DFT results

At the r2SCAN+SOC level, NbHS2 in R3m shows a hole-band spin splitting of 1 meV and a SOC-induced conduction-band spin splitting of 42 meV. At the r2SCAN+SOC level, KAgTeF6 in P3 shows a hole-band spin splitting of 170 meV, a SOC-induced conduction-band spin splitting of 72 meV and a SOC-induced spin-splitting parameter α (conduction band) of 0.31 eV Å.